Task: estimate the ωB97M-V//PBE0-D3(BJ) result for gaseous RuCp(SiH3)(CO)2.
Answer: spin multiplicity of the ground state 1